Calculated properties

Within DFT (PBEsol), nickel on the platinum site (Ni_Pt) (site 2 of 4) in PdPt9Ti2 [P4/mmm, #123] (on 1 of 18 sublattice sites) is found to have a substitution energy of 0.4 eV. Within r2SCAN meta-GGA, AgAuBr2Cl4Cs2 [Fmmm, #69] is found to have a hole mass (harmonic mean over directions) of 0.317 m_e and an energy of mixing from Cs2AgAuCl6 and Cs2AgAuBr6 in the I4/mmm structure of 1.143 meV/atom. Within r2SCAN+D3(BJ), KInBr3 [R3] is found to have an energy of formation of -1.5 eV per atom. Within SOGGA11, Ti2CuAlPt [Amm2] (remark: doubtful: it includes the strain energy of another functional's geometry) is found to have an energy of formation of -0.5 eV per atom. Zinc on the aluminum site (Zn_Al) in Al4Ir3Rh [I4/mmm, #139] (on 1 of 16 sublattice sites) was studied in SG4, where its density of states within about 0.4 eV of the Fermi level equals 0.239 states/eV per atom. Within r2SCAN meta-GGA, Ge substituting for Cu (site 3 of 3) in eta2-AlCu [C2/m] (1 in 15) is found to have a lattice constant a of 12.06 Å, a lattice constant b of 4.077 Å, a lattice constant c of 6.956 Å, a mean distance from the doped site to its 11 nearest neighbours of 2.675 Å and a change in volume per atom of 1.923 %. Within r2SCAN meta-GGA, a (10-10) film of Zr6VGa2 (about 13 Å thick (on the ordered crystal's own axes), with In for the outermost Ga) is found to have a density of states within about 0.2 eV of the Fermi level of 1.093 states/eV per atom. Within DFT-LDA, O2SSr [Aea2, #41] is found to have a bulk modulus of 70 GPa. Within WC, calcium on the magnesium site (Ca_Mg) in GaMg2 [P63/mmc, #194] (on 1 of 36 sublattice sites) (remark: doubtful: it includes the strain energy of another functional's geometry) is found to have a substitution energy of -0.8 eV. Oxygen on the carbon site (O_C) (site 1 of 3) in C3Hf5N3Ti [P3m1, #156] (on 1 of 9 sublattice sites) was studied in HSEsol, where its density of states within about 0.4 eV of the Fermi level equals 0.226 states/eV per atom. the BiCaLi(100) surface [Pnma, #62] (3.8 Å thick film) was studied in DFT (PBEsol), where its surface energy equals 0.6 J/m². Within r2SCAN meta-GGA, a neutral manganese vacancy (V_Mn) in Cs3H5Mn [I4/mcm, #140] (36-atom supercell) (remark: doubtful: the moment doesn't fit the electron count, so bands are partly filled on this k-mesh) is found to have a net spin moment of the cell of 14.51 μB and a largest spin moment on one atom of 3.694 μB. Gallium on the indium site (Ga_In) in AsBiIn2 [I-42d, #122] (on 1 of 16 sublattice sites) was studied in r2SCAN meta-GGA, where its lattice constant a equals 6.488 Å, its lattice constant c equals 12.48 Å, its mean distance from the doped site to its 4 nearest neighbours equals 2.646 Å and its change in volume per atom equals -1.228 %. Within HSE06 hybrid DFT, the (100) surface of ZrNbN [P4/nmm] (8.2 Å film) is found to have a work function of 3.1 eV. Within HLE17, the (100) surface of V9Ir [C2/m] (12.0 Å film) is found to have a work function of 4.0 eV. Within r2SCAN meta-GGA, a neutral silicon vacancy (V_Si) (site 1 of 3) in AlCa2Rh3Si4 [P-4m2, #115] (30-atom supercell) is found to have a mean outward shift of the defect site's first shell of neighbours of -0.173 Å and a largest shift of a host atom of 0.173 Å. Within r2SCAN meta-GGA, CoHf2N2 [Fmmm, #69] is found to have a lattice constant a of 4.427 Å, a lattice constant b of 4.428 Å, a lattice constant c of 11.81 Å, a density of 12.74 g/cm³, a mean distance to the nearest neighbour of 2.072 Å and a mean distance from Co to its 2 nearest neighbours of 1.967 Å. Within DFT-LDA, F6In2MoNa [P4/mmm, #123] is found to have a net moment of 0.3 μB per atom. Within EV93, rhenium on the iron site (Re_Fe) in iron distannide [I4/mcm, #140] (on 1 of 8 sublattice sites) (remark: not the ground state) is found to have a density of states within about 0.4 eV of the Fermi level of 0.555 states/eV per atom, a spin polarisation near the Fermi level of -23.87 %, a net spin moment of the cell of 12.98 μB and a largest spin moment on one atom of 2.189 μB. A neutral tin vacancy (V_Sn) in Pd2Sc2Sn [R-3m, #166] (35-atom supercell, referenced to the pure elements) was studied in r2SCAN meta-GGA, where its defect formation energy equals 3.3 eV. Within DFT (PBEsol), Bi substituting for S (next to 2 Cu and 2 Ge) in Cu2GeS3 [Imm2] (1 in 15) is found to have a density of states within about 0.4 eV of the Fermi level of 0.198 states/eV per atom. Within r2SCAN meta-GGA, CaMo2O4 [Cmcm, #63] is found to have a lattice constant a of 3.303 Å, a lattice constant b of 9.439 Å and a lattice constant c of 10.14 Å. the BeCl3Tl(110) surface [C2/m, #12] (13.6 Å thick film) was studied in HSE06 hybrid DFT, where its ionization potential equals 7.7 eV. Gadolinium on the niobium site (Gd_Nb) in ilmenite lithium metaniobate (on 1 of 8 sublattice sites) was studied in r2SCAN meta-GGA, where its net spin moment of the cell equals 7 μB and its largest spin moment on one atom equals 6.802 μB. A neutral P-on-Ga antisite (site 7 of 8) in Ga8P5Sb3 [Pm] (32-atom cell) was studied in BLYP, where its calculated widest gap near the Fermi level equals 0.283 eV and its calculated gap between filled and empty levels equals 0.283 eV. Gold on the silver site (Au_Ag) in AgSnY2 [P4/mmm, #123] (on 1 of 8 sublattice sites) was studied in DFT (PBEsol), where its substitution energy equals -0.9 eV. the AgPtSc(100) surface [P4/nmm, #129] (8.7 Å thick film) was studied in HSEsol+SOC, where its work function equals 3.8 eV. Within BEEF-vdW, neutral nitrogen on the chromium site (N_Cr) in Cr2NRh [P-6m2, #187] (36-atom supercell) is found to have a density of states within about 0.4 eV of the Fermi level of 0.904 states/eV per atom. Germanium on the tin site (Ge_Sn) in NiSn2Y6 [P-62m, #189] (on 1 of 6 sublattice sites) was studied in r2SCAN meta-GGA, where its density of states within about 0.4 eV of the Fermi level equals 1.226 states/eV per atom. Within EAM (force field), Mo5TaTi3 [Cm, #8] is found to have a shear modulus (Hill average) of 85.10 GPa, a Young's modulus (Hill average) of 222.2 GPa, a highest zone-centre vibration of the computed cell of 293.6 cm⁻¹, an energy of mixing from Ti4Mo5 and Ta4Mo5 in the Fmmm structure of 21.07 meV/atom, a Poisson's ratio (Hill average) of 0.305 and a longitudinal speed of sound in a polycrystal of 5.795 km/s. Within HSE06 hybrid DFT, the AgAu3Sn3(10-11) surface [R-3, #148] (12.9 Å thick film) is found to have a work function of 4.3 eV. Within r2SCAN meta-GGA, the CdCl6Sn(10-10) surface [R-3, #148] (9.0 Å thick film) is found to have a surface energy of 0.2 J/m².